formula & symmetry & system & functional & remark & result \\
\hline
CdBe3SSe3 & R3m & - & PET-OMAD-S (machine-learned potential) & - & elastic tensor component C44 30.84 GPa; isotropic Poisson ratio (VRH) 0.293; polycrystalline P-wave velocity 5.116 km/s; polycrystalline transverse sound velocity 2.766 km/s; θD from elastic constants 346.1 K \\
ordered W0.5Mo0.5SSe & Pm, #6 & - & DFT-LDA & doubtful & electron band mass 0.55 m_0 \\
WSSe & P3m1 & -0.75% uniaxial strain along [11-20] & GFN1-xTB (tight binding) & - & volume 18 Å³ per atom \\
MoReS3Se & - & 2D form, uniaxially strained by +1.5% along a shortest lattice vector, transverse dimensions unchanged & GGA-PBE & - & calculated E_gap 0.0 eV \\
CrMnFe2O6 & P21/m & - & PBE+U & - & enthalpy of formation -1.8 eV per atom \\
Al4N3F3 & C2 & -1% biaxial strain in the (001) plane & PET-OMAD-S+D3(BJ) (machine-learned potential) & - & volume 9 Å³ per atom \\
trigonal Se & - & uniaxially strained by +1.6% along [11-20] & PBE+D3(BJ) & - & ΔE vs. the undeformed cell 0.413 meV/atom; σ_uniaxial (tensile > 0) 0.352 GPa \\
Na2Hf3Cl8 & R-3m, #166 & - & SevenNet-0 (machine-learned potential) & - & Voigt–Reuss–Hill shear modulus 16.36 GPa; Young's modulus E in the Hill approximation 43.13 GPa; elastic tensor component C11 80.23 GPa; elastic tensor component C12 40.05 GPa; elastic tensor component C13 20.78 GPa; elastic tensor component C33 50.29 GPa \\
FeBN2 & P-6m2 & - & rVV10 & - & a-axis lattice constant 2.827 Å; ρ_calc 3.498 g/cm³; avg. NN distance rNN 1.632 Å \\
TiSiC2 & P63mc & at 12 GPa & GGA-PBE & without LO-TO splitting & top zone-centre optical mode 831 1/cm \\
K2PbSnBr6 & P4/m & at 4 GPa & HSEsol & - & calculated smallest direct gap 0.797 eV \\
CsCl-type RbBr & - & uniaxially strained by +2.25% along [110] & SevenNet-l3i5+D3(BJ) (machine-learned potential) & - & lowest optical phonon frequency at Γ (imaginary shown as negative) 64.27 1/cm \\